Calculated properties

## additional Ar atom in a-WSi$_{2}$, average over simulation cells
r²SCAN on a learned potential's geometries results
remark: the chain of hops may not join up in DFT; a learned potential made the glass
average site-to-site jump length along the minimum-barrier percolating pathway: 1.5 angstrom